Compound, Symmetry, Method, Result
ordered Hf₀.₅Ti₁.₅N, Amm2, r²SCAN, V/N 13.1 Å3/atom
AgCd₂InS₄, Pmn2₁, HSE06+D3, magnetization M 0.00 μB/atom
ordered GaTe₀.₂₅Se₀.₇₅, Cm, r²SCAN, magnetization M 0.00 μB/atom
Zr5AgPb3, P63/mcm, r²SCAN, G-modulus 53 GPa; Young modulus 136 GPa